Calculated properties

Q: What does r2SCAN meta-GGA give for an H atom (neighbours In at 1.91 Å (which has 5 O), In at 2.02 Å (5 O), Zn at 2.18 Å (4 O); nearest O at 2.42 and 2.54 Å) at interstitial H (charge -1; as H on metal; nearest metals In at 1.9 Å, In at 2.0 Å, Zn at 2.2 Å, Ga at 3.2 Å and Zn at 3.3 Å) in low-density a-InGaZnO4 (ρ = 5.53 g/cm³) (remark: such values missed their lab check, which had only other elements; a learned potential made the glass; usually not the lowest form at this charge; the sign means little, as η is near 1)?
A: The quadrupole coupling C_Q of ²H is 0.033 MHz and the field-gradient asymmetry η is 0.90.